Relaxed structures from a DFT study of Mn substituting for Si at the coincidence interface of B20 CoSi(001) with O-terminated α-quartz SiO2(0001)

They can include metastable forms and reference structures, such as a clean host or a free molecule. Learned potentials proposed many of the starting structures, and made any amorphous part.

A periodic cell (Co81MnO84Si115, net moment 10.4 μB), relaxed in r2SCAN with the first 53 atoms held:
281
Lattice="8.7644 0 0 -4.3822 17.5288 0 0.4487 0.4788 22.386" pbc="T T T"
Si 4.961 2.106 0.055
Si 5.24 7.024 0.192
Co 1.742 8.999 0.379
Si 0.798 11.449 0.407
Si 0.875 2.585 0.453
Si -3.545 15.672 0.505
Si 0.904 15.664 0.513
Co 1.72 0.313 0.612
Co 6.08 4.742 0.554
Co 1.71 4.808 0.555
Si 0.775 6.864 0.585
Co 6.117 9.206 0.722
Co 1.696 13.531 0.729
Co 6.09 0.322 0.773
Co -2.66 13.545 0.801
Si -0.496 4.602 1.247
Si 8.269 0.207 1.279
Si -0.508 8.976 1.32
Si 3.877 13.313 1.329
Si 3.868 0.141 1.441
Co 3.057 2.437 1.383
Si 3.843 4.599 1.356
Co -1.408 6.84 1.446
Co 3.075 6.915 1.446
Si 3.875 9.056 1.356
Co -1.292 11.284 1.366
Si -0.504 13.457 1.439
Co 7.423 2.461 1.516
Co 2.893 11.208 1.535
Co -1.381 15.606 1.588
Co 3.031 15.618 1.562
Si 5.923 9.866 20.24
Si 1.779 1.91 20.289
Si 1.935 6.838 20.293
Si 1.665 12.05 20.29
Si -2.712 14.77 20.303
Si 1.408 17.558 20.334
Si 5.902 5.007 20.362
O 5.599 11.293 20.96
O 2.257 5.487 21.055
O 2.32 0.68 21.152
O 5.605 1.396 21.216
O 0.958 2.953 21.24
O -2.026 13.551 21.185
O 5.63 6.295 21.336
O 5.339 15.816 21.296
O 1.158 16.252 21.252
O 1.503 8 21.426
O 6.083 8.739 21.401
O 1.635 10.843 21.438
O 1.351 13.187 21.415
O 6.093 3.86 21.544
Si -2.283 12.115 22.076
Co 0.821 1.555 2.69
Si 1.698 3.788 2.686
Si 6.036 3.763 2.691
Co 0.802 5.931 2.727
Co 5.179 5.915 2.694
Si 1.689 8.168 2.715
Si 6.028 8.157 2.74
Co 0.766 10.265 2.681
Co 5.18 1.561 2.764
Co 5.183 10.332 2.795
Si -2.75 12.505 2.777
Si 1.658 12.555 2.81
Co 0.799 14.715 2.838
Co 5.147 14.698 2.804
Si -2.736 16.932 2.792
Si 1.688 16.927 2.811
Si -1.344 5.937 3.532
Si 3.049 5.967 3.546
Si -1.372 10.345 3.54
Si 3.032 1.583 3.555
Si 7.444 1.569 3.57
Co -0.417 3.709 3.607
Co 3.929 3.705 3.617
Co 3.933 8.102 3.648
Si 3.034 10.336 3.585
Si -1.357 14.71 3.64
Si 3.029 14.718 3.637
Co -0.452 8.095 3.654
Co -0.467 12.439 3.675
Co 3.895 12.467 3.714
Co -0.44 16.857 3.717
Co 3.928 16.864 3.698
Co 6.12 0.271 4.942
Si 0.865 2.387 4.942
Co 1.736 4.628 4.865
Co 6.111 4.62 4.863
Si 5.228 6.753 4.934
Co 1.702 9.044 4.902
Co 6.114 9.02 4.92
Co 1.74 0.264 4.951
Si 5.232 2.394 4.956
Si 0.86 6.766 4.951
Si 0.826 11.155 5.007
Si 5.242 11.163 4.996
Co -2.652 13.387 4.951
Co 1.736 13.382 4.999
Si -3.541 15.535 5.016
Si 0.856 15.53 5.054
Si -0.506 4.585 5.723
Si 3.86 4.571 5.742
Si 3.843 0.188 5.848
Si 8.237 0.189 5.839
Co 2.995 2.419 5.835
Co 7.378 2.434 5.812
Co -1.4 6.821 5.785
Co 2.982 6.818 5.812
Si 3.832 8.943 5.786
Si -0.545 8.967 5.812
Si -0.499 13.326 5.812
Si 3.868 13.349 5.84
Co -1.403 11.177 5.903
Co 2.946 11.207 5.881
Co -1.393 15.608 5.852
Co 2.972 15.612 5.89
Co 0.778 1.524 7.093
Co 5.172 1.493 7.068
Si 1.69 3.735 7.118
Co 0.821 5.882 7.084
Co 5.166 5.878 7.06
Si 6.049 8.12 7.138
Co 0.804 10.225 7.111
Co 5.117 10.245 7.092
Si 6.058 3.707 7.171
Si 1.672 8.109 7.209
Si -2.729 12.482 7.21
Co 0.829 14.66 7.217
Co 5.158 14.681 7.166
Si -2.737 16.901 7.235
Si 1.658 16.928 7.335
Si 1.674 12.474 7.39
Si -1.387 14.602 7.813
Co -0.422 3.724 7.908
Co 3.919 3.7 7.948
Si 3.015 5.923 7.939
Si 7.431 5.92 7.897
Si 7.354 1.54 7.953
Si 3.139 1.57 8.04
Co -0.482 8.088 8.036
Si 2.98 10.272 7.995
Co 3.93 12.437 8.018
Co -0.533 12.515 8.03
Si 3.014 14.694 7.975
Co 3.879 8.043 8.054
Co 3.883 16.939 8.118
Co -0.513 16.767 8.235
Si -1.118 10.31 8.357
Co 6.12 4.646 9.224
Co 6.074 8.99 9.174
Co 1.709 0.392 9.272
Co 1.7 4.582 9.298
Si 5.255 6.761 9.33
Co -2.697 13.388 9.348
Si 0.823 6.769 9.382
Si 0.725 2.418 9.522
Co 1.771 8.928 9.451
Si 5.272 11.084 9.472
Co 0.769 11.176 9.523
Co 1.753 15.996 9.511
Co 5.608 0.717 9.613
Co 2.018 13.423 9.606
Si -2.485 15.708 9.659
Co -0.237 14.538 9.759
Co 7.247 2.63 9.87
Si 4.005 4.688 9.927
Co 4.127 15.121 9.867
Co -1.391 6.79 9.996
Co 3.021 11.104 10.041
Si 7.998 0.364 10.2
Co 3.068 2.456 10.212
Si -0.51 4.66 10.185
Co 2.953 6.677 10.23
Si 4.01 9.021 10.177
Si -0.993 12.4 10.394
Si -0.768 17.611 10.488
Si 4.146 12.945 10.605
Mn -0.611 8.883 10.728
Si 5.798 2.138 11.405
Si 1.881 5.123 11.43
Si 1.668 14.726 11.363
Si 1.708 10.056 11.464
O 4.045 8.046 11.611
O 3.941 17.685 11.822
O 0.208 5.05 11.943
O -1.297 7.239 11.929
O 4.325 2.772 11.964
O -1.266 12.121 12.011
O -1.066 17.09 12.048
O 0.207 14.863 12.14
O 4.406 12.842 12.238
O 0.191 10.011 12.251
O 2.659 14.773 12.659
O 6.542 1.833 12.845
O 2.527 4.494 12.786
Si -0.615 6.173 12.914
O 2.522 9.706 12.863
Si 7.925 1.007 13.143
Si 3.672 8.604 13.112
Si -0.526 11.21 13.117
Si -0.416 16.034 13.096
Si 3.67 3.477 13.303
Si 3.733 13.784 13.355
O 0.365 1.992 13.616
O 7.208 5.253 13.848
O 0.54 6.9 13.756
O 4.952 9.293 13.78
O 0.571 12.084 13.896
O 0.688 16.833 13.944
O 4.838 14.727 14.01
O 4.776 4.309 14.089
O 3.109 7.422 14.06
O -1.489 10.44 14.128
O -1.411 15.297 14.119
O 2.953 2.344 14.183
O 3.208 17.537 14.364
O 3.035 12.857 14.47
Si 1.477 2.052 14.801
Si 1.718 7.094 14.834
Si 6.122 4.666 14.902
Si 6.07 9.679 14.868
Si -2.64 14.682 14.959
Si 1.661 12.289 15.078
Si 1.81 17.134 15.064
O 1.534 0.613 15.504
O -2.377 13.168 15.485
O 6.588 8.323 15.581
O 6.592 3.326 15.676
O 1.903 5.742 15.669
O 1.289 8.319 15.785
O 1.984 10.876 15.77
O 1.135 3.219 15.862
O 2.101 15.787 15.894
O 5.681 0.83 15.994
O 5.796 5.819 15.977
O 5.5 10.701 15.977
O 1.072 13.349 16.147
O -2.961 15.582 16.246
Si 5.866 12.138 16.631
Si 6.041 2.221 16.748
Si 1.444 4.574 16.688
Si 6.087 7.239 16.68
Si 1.493 9.641 16.675
Si -3.014 17.114 16.734
Si 1.476 14.717 16.924
O 4.695 7.75 17.319
O 4.499 12.652 17.315
O 0.077 4.989 17.444
O 0.083 10.035 17.354
O 4.713 2.786 17.471
O 4.331 17.32 17.474
O 0.14 15.353 17.55
O 2.665 4.41 17.719
O -1.714 11.957 17.727
O -1.728 17.314 17.684
O 7.205 1.951 17.832
O 7.239 7.065 17.8
O 2.612 9.356 17.791
O 2.597 14.374 18.04
Si 3.801 8.49 18.441
Si -0.646 10.973 18.443
Si 3.785 3.585 18.535
Si -0.544 6.003 18.545
Si -0.687 16.384 18.491
Si 8.149 0.855 18.565
Si 3.768 13.385 18.555
O 0.691 1.576 19.135
O 0.338 17.446 19.138
O 4.73 9.539 19.237
O 0.458 11.857 19.233
O 4.742 4.639 19.331
O 0.659 6.778 19.27
O 4.903 14.193 19.341
O 3.2 7.405 19.453
O -1.431 10.002 19.47
O 3.051 12.272 19.507
O -1.505 15.442 19.502
O 3.064 2.604 19.565
O 7.31 5.177 19.603
O 2.896 17.61 19.687

A periodic cell (Co81MnO84Si115, net moment 2.3 μB), relaxed in r2SCAN with the first 53 atoms held:
281
Lattice="8.7644 0 0 -4.3822 17.5288 0 0.4487 0.4788 22.386" pbc="T T T"
Si 4.961 2.106 0.055
Si 5.24 7.024 0.192
Co 1.742 8.999 0.379
Si 0.798 11.449 0.407
Si 0.875 2.585 0.453
Si -3.545 15.672 0.505
Si 0.904 15.664 0.513
Co 1.72 0.313 0.612
Co 6.08 4.742 0.554
Co 1.71 4.808 0.555
Si 0.775 6.864 0.585
Co 6.117 9.206 0.722
Co 1.696 13.531 0.729
Co 6.09 0.322 0.773
Co -2.66 13.545 0.801
Si -0.496 4.602 1.247
Si 8.269 0.207 1.279
Si -0.508 8.976 1.32
Si 3.877 13.313 1.329
Si 3.868 0.141 1.441
Co 3.057 2.437 1.383
Si 3.843 4.599 1.356
Co -1.408 6.84 1.446
Co 3.075 6.915 1.446
Si 3.875 9.056 1.356
Co -1.292 11.284 1.366
Si -0.504 13.457 1.439
Co 7.423 2.461 1.516
Co 2.893 11.208 1.535
Co -1.381 15.606 1.588
Co 3.031 15.618 1.562
Si 5.923 9.866 20.24
Si 1.779 1.91 20.289
Si 1.935 6.838 20.293
Si 1.665 12.05 20.29
Si -2.712 14.77 20.303
Si 1.408 17.558 20.334
Si 5.902 5.007 20.362
O 5.599 11.293 20.96
O 2.257 5.487 21.055
O 2.32 0.68 21.152
O 5.605 1.396 21.216
O 0.958 2.953 21.24
O -2.026 13.551 21.185
O 5.63 6.295 21.336
O 5.339 15.816 21.296
O 1.158 16.252 21.252
O 1.503 8 21.426
O 6.083 8.739 21.401
O 1.635 10.843 21.438
O 1.351 13.187 21.415
O 6.093 3.86 21.544
Si -2.283 12.115 22.076
Co 0.813 1.547 2.709
Si 1.701 3.79 2.693
Si 6.047 3.769 2.709
Co 0.808 5.931 2.728
Co 5.184 5.915 2.685
Si 1.686 8.185 2.705
Si 6.035 8.155 2.747
Co 0.752 10.282 2.71
Co 5.191 1.571 2.77
Co 5.188 10.331 2.793
Si -2.738 12.508 2.777
Si 1.649 12.553 2.812
Co 0.796 14.718 2.829
Co 5.147 14.694 2.804
Si -2.724 16.938 2.782
Si 1.698 16.939 2.807
Si -1.343 5.943 3.542
Si 3.061 5.972 3.55
Si -1.373 10.349 3.549
Si 3.042 1.597 3.558
Si 7.444 1.589 3.581
Co -0.407 3.721 3.619
Co 3.922 3.706 3.623
Co -0.443 8.095 3.636
Co 3.935 8.098 3.639
Si 3.036 10.336 3.588
Si -1.35 14.731 3.632
Si 3.028 14.721 3.626
Co -0.474 12.468 3.701
Co 3.909 12.48 3.695
Co -0.43 16.895 3.688
Co 3.942 16.875 3.691
Co 1.724 0.287 4.918
Co 6.124 0.286 4.939
Co 1.752 4.635 4.871
Co 6.122 4.618 4.884
Si 0.869 6.775 4.948
Si 5.244 6.756 4.936
Co 1.712 9.029 4.889
Co 6.093 9.015 4.909
Si 0.865 2.405 4.969
Si 5.247 2.414 4.973
Si 0.836 11.159 5.002
Si 5.231 11.163 4.995
Co -2.664 13.419 4.952
Co 1.726 13.405 4.987
Si -3.553 15.554 5.021
Si 0.858 15.565 5.031
Si -0.507 4.6 5.744
Si 3.859 0.245 5.824
Si 8.245 0.21 5.836
Co 3.003 2.442 5.844
Co 7.398 2.457 5.834
Si 3.88 4.583 5.759
Co -1.385 6.82 5.779
Co 2.999 6.825 5.819
Si -0.54 8.98 5.768
Si 3.856 8.957 5.782
Si 3.828 13.331 5.839
Si -0.516 13.379 5.844
Co -1.365 15.701 5.757
Co -1.408 11.225 5.858
Co 2.965 11.204 5.871
Co 2.953 15.636 5.891
Co 0.781 1.528 7.118
Co 5.178 1.512 7.101
Si 1.698 3.737 7.148
Co 0.825 5.887 7.087
Co 5.195 5.893 7.079
Si 6.05 8.126 7.122
Co 0.807 10.233 7.098
Co 5.148 10.273 7.121
Si 6.076 3.723 7.192
Si 1.687 8.118 7.169
Si -2.728 12.551 7.241
Co 0.848 14.669 7.177
Co 5.017 14.674 7.154
Si -2.716 16.869 7.253
Si 1.661 16.954 7.344
Si 1.664 12.462 7.4
Mn -1.476 14.659 7.785
Si 7.458 5.984 7.939
Si 7.389 1.53 7.989
Co -0.414 3.747 7.961
Co 3.933 3.731 7.96
Si 3.048 5.939 7.958
Co -0.457 8.077 7.953
Si 2.983 10.27 7.976
Si -1.259 10.38 8.037
Co 3.91 12.42 8.037
Si 2.957 14.682 8.014
Si 3.129 1.602 8.086
Co 3.901 8.066 8.069
Co -0.522 12.539 8.074
Co 3.893 16.915 8.086
Co -0.46 16.82 8.321
Co 6.182 4.706 9.229
Co 6.133 9.034 9.193
Co 1.676 0.389 9.274
Co 1.698 4.638 9.28
Si 5.302 6.791 9.355
Co 1.752 8.905 9.414
Co -2.784 13.351 9.414
Si 0.742 2.431 9.545
Si 0.825 6.798 9.46
Co 0.683 11.115 9.514
Si 5.232 11.103 9.498
Co 1.766 16.011 9.477
Co 5.462 0.904 9.636
Co 1.98 13.38 9.61
Si -2.512 15.698 9.653
Co -0.269 14.571 9.793
Co 7.177 2.663 9.882
Co 4.096 15.133 9.908
Si 4.051 4.688 9.963
Si -0.498 9.071 10.023
Co 2.95 11.059 10.031
Co -1.325 6.967 10.149
Co 3.043 2.571 10.178
Si -0.494 4.725 10.206
Co 2.986 6.676 10.24
Si 4.011 9.025 10.178
Si 3.248 17.621 10.231
Si -1.021 12.38 10.403
Si 4.048 12.932 10.616
Si -0.884 17.723 10.555
Si 1.654 14.787 11.32
Si 1.923 5.087 11.439
Si 5.721 2.184 11.469
Si 1.631 9.992 11.469
O 4.05 8.05 11.599
O 3.828 17.697 11.793
O 0.226 4.938 11.914
O 7.13 6.773 12.017
O -1.275 12.092 12.014
O 4.278 2.753 12.082
O 0.171 14.923 12.087
O -1.121 17.154 12.1
O 4.275 12.778 12.248
O 0.172 9.952 12.273
O 2.615 14.785 12.647
O 2.541 4.535 12.841
O 2.519 9.691 12.83
O 6.542 1.893 12.865
Si -0.664 5.975 12.96
Si 7.894 1.014 13.143
Si 3.65 8.58 13.107
Si -0.544 11.149 13.108
Si -0.453 16.052 13.091
Si 3.66 3.509 13.395
Si 3.665 13.775 13.356
O 0.376 1.95 13.602
O 0.491 6.847 13.677
O 4.907 9.259 13.818
O 0.527 12.054 13.905
O 0.661 16.834 13.943
O 7.386 5.006 14.036
O 3.052 7.388 14.018
O 4.823 14.687 13.967
O 4.805 4.325 14.144
O -1.526 10.412 14.126
O -1.433 15.279 14.103
O 2.93 2.399 14.292
O 3.167 17.547 14.367
O 2.973 12.887 14.503
Si 1.441 2.042 14.831
Si 1.652 7.057 14.779
Si 6.054 9.639 14.876
Si -2.666 14.653 14.934
Si 6.161 4.571 14.99
Si 1.613 12.259 15.085
Si 1.787 17.088 15.07
O 1.505 0.595 15.517
O -2.4 13.143 15.47
O 1.838 5.71 15.633
O 6.579 8.278 15.577
O 6.549 3.202 15.74
O 1.237 8.287 15.737
O 1.97 10.837 15.748
O 2.088 15.705 15.839
O 1.049 3.189 15.898
O 5.857 5.755 16.04
O 5.502 10.662 15.998
O 5.65 0.721 16.073
O 1.024 13.29 16.188
O -2.994 15.558 16.218
Si 1.481 9.595 16.645
Si 5.87 12.109 16.625
Si 1.411 4.557 16.682
Si 6.103 7.205 16.695
Si -3.027 17.081 16.733
Si 5.997 2.121 16.815
Si 1.469 14.673 16.916
O 4.706 7.705 17.331
O 4.512 12.623 17.328
O 0.091 10.002 17.361
O 4.673 2.717 17.512
O 0.068 4.984 17.47
O 4.328 17.28 17.498
O 0.158 15.344 17.557
O 2.665 4.4 17.683
O 2.617 9.298 17.744
O -1.695 11.943 17.709
O -1.73 17.276 17.669
O 7.251 7.082 17.827
O 7.166 1.887 17.898
O 2.608 14.353 18.02
Si 3.81 8.47 18.432
Si -0.636 10.958 18.436
Si 3.772 3.588 18.535
Si -0.678 16.372 18.49
Si 8.154 0.811 18.595
Si -0.543 6.008 18.561
Si 3.777 13.372 18.552
O 0.696 1.554 19.138
O 0.341 17.446 19.133
O 4.732 9.531 19.23
O 0.466 11.846 19.229
O 4.75 4.638 19.317
O 0.663 6.784 19.276
O 4.906 14.194 19.337
O 3.206 7.403 19.464
O -1.429 10.005 19.474
O 3.057 12.272 19.517
O -1.496 15.438 19.511
O 3.05 2.634 19.586
O 7.316 5.181 19.622
O 2.914 17.569 19.73

A periodic cell (Co81MnO84Si115, net moment 10 μB), relaxed in r2SCAN with the first 53 atoms held:
281
Lattice="8.7644 0 0 -4.3822 17.5288 0 0.4487 0.4788 22.386" pbc="T T T"
Si 4.961 2.106 0.055
Si 5.24 7.024 0.192
Co 1.742 8.999 0.379
Si 0.798 11.449 0.407
Si 0.875 2.585 0.453
Si -3.545 15.672 0.505
Si 0.904 15.664 0.513
Co 1.72 0.313 0.612
Co 6.08 4.742 0.554
Co 1.71 4.808 0.555
Si 0.775 6.864 0.585
Co 6.117 9.206 0.722
Co 1.696 13.531 0.729
Co 6.09 0.322 0.773
Co -2.66 13.545 0.801
Si -0.496 4.602 1.247
Si 8.269 0.207 1.279
Si -0.508 8.976 1.32
Si 3.877 13.313 1.329
Si 3.868 0.141 1.441
Co 3.057 2.437 1.383
Si 3.843 4.599 1.356
Co -1.408 6.84 1.446
Co 3.075 6.915 1.446
Si 3.875 9.056 1.356
Co -1.292 11.284 1.366
Si -0.504 13.457 1.439
Co 7.423 2.461 1.516
Co 2.893 11.208 1.535
Co -1.381 15.606 1.588
Co 3.031 15.618 1.562
Si 5.923 9.866 20.24
Si 1.779 1.91 20.289
Si 1.935 6.838 20.293
Si 1.665 12.05 20.29
Si -2.712 14.77 20.303
Si 1.408 17.558 20.334
Si 5.902 5.007 20.362
O 5.599 11.293 20.96
O 2.257 5.487 21.055
O 2.32 0.68 21.152
O 5.605 1.396 21.216
O 0.958 2.953 21.24
O -2.026 13.551 21.185
O 5.63 6.295 21.336
O 5.339 15.816 21.296
O 1.158 16.252 21.252
O 1.503 8 21.426
O 6.083 8.739 21.401
O 1.635 10.843 21.438
O 1.351 13.187 21.415
O 6.093 3.86 21.544
Si -2.283 12.115 22.076
Co 0.817 1.558 2.697
Si 1.698 3.794 2.695
Si 6.049 3.761 2.702
Co 0.81 5.937 2.717
Co 5.185 5.913 2.676
Si 1.687 8.183 2.704
Si 6.041 8.158 2.747
Co 0.759 10.276 2.704
Co 5.187 1.579 2.755
Co 5.191 10.324 2.801
Si -2.743 12.508 2.777
Si 1.665 12.559 2.809
Co 5.149 14.704 2.803
Si -2.724 16.943 2.794
Si 1.675 16.931 2.821
Co 0.801 14.709 2.857
Si -1.332 5.946 3.537
Si 3.049 5.974 3.545
Si -1.361 10.351 3.541
Si 3.047 1.584 3.559
Si 7.433 1.583 3.569
Co -0.419 3.711 3.618
Co 3.932 3.719 3.617
Co -0.441 8.099 3.636
Co 3.94 8.101 3.648
Si 3.036 10.345 3.588
Si -1.354 14.733 3.645
Si 3.031 14.718 3.634
Co -0.45 12.469 3.677
Co 3.903 12.481 3.694
Co -0.448 16.878 3.715
Co 3.921 16.872 3.697
Co 1.733 0.283 4.944
Si 5.241 2.4 4.949
Co 1.746 4.641 4.879
Co 6.115 4.632 4.864
Si 0.872 6.779 4.94
Si 5.242 6.762 4.938
Co 1.712 9.042 4.898
Co 6.104 9.023 4.907
Co -2.654 13.396 4.942
Co 6.145 0.276 4.962
Si 0.875 2.405 4.95
Si 0.848 11.166 5.003
Si 5.234 11.173 4.991
Co 1.712 13.405 4.988
Si -3.528 15.564 5.003
Si 0.849 15.561 5.058
Si -0.503 4.599 5.734
Si 3.845 0.216 5.843
Si 8.258 0.221 5.829
Co 3.012 2.438 5.835
Co 7.377 2.462 5.823
Si 3.866 4.581 5.756
Co -1.382 6.817 5.785
Co 2.999 6.835 5.813
Si -0.528 8.976 5.772
Si 3.845 8.972 5.784
Si -0.501 13.37 5.814
Si 3.857 13.352 5.828
Co -1.394 15.637 5.849
Co -1.385 11.233 5.867
Co 2.958 11.227 5.894
Co 2.977 15.637 5.878
Co 5.193 1.507 7.08
Co 0.787 1.553 7.105
Si 1.7 3.749 7.135
Co 0.821 5.892 7.079
Co 5.172 5.883 7.074
Si 6.03 8.104 7.102
Co 0.775 10.269 7.132
Co 5.155 10.263 7.095
Co 5.127 14.713 7.127
Si 6.07 3.727 7.194
Si 1.69 8.139 7.165
Si -2.758 12.518 7.236
Co 0.823 14.681 7.217
Si -2.725 16.932 7.235
Si 1.658 16.949 7.325
Si 1.656 12.486 7.425
Si -1.394 14.663 7.813
Co -0.416 3.757 7.938
Si 7.448 5.97 7.944
Co -0.434 8.058 7.944
Si 7.386 1.543 7.96
Co 3.93 3.716 7.97
Si 3.024 5.951 7.952
Si 3.033 10.309 8
Si -1.327 10.355 8.031
Co -0.582 12.546 8.042
Co 3.92 12.488 8.048
Si 3.01 14.727 7.976
Si 3.146 1.59 8.056
Co 3.879 8.068 8.067
Co 3.891 16.941 8.07
Co -0.501 16.819 8.254
Co 6.151 4.692 9.237
Co 6.134 8.893 9.17
Co 1.695 0.428 9.275
Co 1.699 4.631 9.288
Co -2.715 13.58 9.342
Si 5.274 6.77 9.36
Co 1.705 8.966 9.386
Si 0.685 2.426 9.534
Si 0.815 6.798 9.469
Co 1.736 16.034 9.471
Co 5.494 0.854 9.643
Mn 5.43 11.141 9.564
Co 0.606 11.221 9.561
Co 2.026 13.467 9.575
Si -2.426 15.79 9.688
Co -0.231 14.545 9.76
Co 7.19 2.655 9.854
Si 4.016 4.716 9.94
Co 4.133 15.257 9.9
Si -0.541 9.042 10.022
Co 2.892 11.144 10.033
Co -1.334 6.919 10.137
Si 7.703 0.227 10.206
Co 3.017 2.505 10.229
Si -0.503 4.702 10.209
Co 2.959 6.7 10.244
Si 4.045 9.104 10.174
Si -1.13 12.47 10.466
Si -0.81 17.68 10.537
Si 4.124 12.983 10.55
Si 1.659 14.781 11.327
Si 5.733 2.186 11.425
Si 1.894 5.129 11.446
Si 1.579 10.035 11.465
O 3.984 8.056 11.567
O 3.836 17.712 11.796
O 0.213 4.937 11.925
O 4.288 2.843 11.987
O 7.087 6.741 12.014
O -1.346 12.166 12.079
O 0.187 14.885 12.097
O -1.106 17.104 12.078
O 4.34 12.889 12.192
O 0.118 10.008 12.264
O 2.634 14.834 12.637
O 2.536 4.558 12.832
O 2.466 9.694 12.816
O 6.502 1.883 12.851
Si -0.696 5.966 12.962
Si 7.867 1.023 13.14
Si 3.603 8.583 13.081
Si -0.599 11.182 13.129
Si -0.454 16.015 13.092
Si 3.654 3.515 13.349
Si 3.671 13.803 13.334
O 0.341 1.966 13.609
O 0.449 6.849 13.685
O 4.858 9.262 13.802
O 0.477 12.061 13.941
O 7.37 4.984 14.036
O 3.012 7.388 13.992
O 4.783 14.706 14.034
O 0.638 16.8 13.968
O 4.791 4.292 14.146
O -1.576 10.41 14.123
O -1.453 15.237 14.078
O 2.919 2.362 14.189
O 2.951 12.854 14.415
O 3.143 17.552 14.36
Si 1.447 2.035 14.8
Si 1.622 7.065 14.771
Si 6.006 9.63 14.866
Si -2.671 14.641 14.95
Si 6.147 4.551 14.989
Si 1.611 12.259 15.072
Si 1.776 17.081 15.076
O 1.513 0.591 15.497
O -2.413 13.125 15.471
O 1.823 5.729 15.637
O 6.538 8.265 15.555
O 6.546 3.187 15.741
O 1.22 8.303 15.723
O 1.979 10.844 15.743
O 1.103 3.191 15.875
O 2.108 15.712 15.855
O 5.837 5.738 16.034
O 5.466 10.648 16.002
O 5.633 0.713 16.077
O 1.061 13.298 16.186
O -2.946 15.558 16.237
Si 1.484 9.601 16.638
Si 5.852 12.093 16.626
Si 1.425 4.558 16.676
Si 6.097 7.189 16.684
Si -3.01 17.089 16.728
Si 5.992 2.11 16.817
Si 1.48 14.68 16.925
O 4.713 7.685 17.348
O 4.499 12.626 17.324
O 0.1 10.009 17.363
O 4.674 2.713 17.517
O 0.078 4.952 17.477
O 4.342 17.281 17.491
O 0.159 15.348 17.553
O 2.681 4.412 17.675
O 2.626 9.289 17.727
O -1.709 11.925 17.706
O -1.717 17.299 17.668
O 7.271 7.064 17.789
O 7.166 1.875 17.894
O 2.606 14.362 18.042
Si 3.814 8.467 18.432
Si -0.637 10.957 18.438
Si 3.773 3.589 18.534
Si -0.536 5.995 18.549
Si -0.677 16.378 18.486
Si 8.158 0.804 18.593
Si 3.774 13.371 18.558
O 0.694 1.552 19.14
O 0.343 17.447 19.134
O 4.734 9.533 19.226
O 0.46 11.851 19.231
O 4.75 4.637 19.32
O 0.666 6.776 19.27
O 4.908 14.186 19.341
O 3.206 7.41 19.47
O -1.427 10 19.477
O 3.056 12.263 19.515
O -1.503 15.443 19.501
O 3.045 2.639 19.583
O 7.313 5.186 19.616
O 2.914 17.564 19.727
